compound & theory & remark & vibrational thermal conductivity at 600 K in the Allen–Feldman model [W/m-K] \\
\hline
35.2Ta$_2$O$_5$–59.2TiO$_2$–5.6Nb$_2$O$_5$ glass (mol%) & r2SCAN+rVV10 & a learned potential made the glass; this method failed its lab check; its conductivities tend to be low & 0.944 \\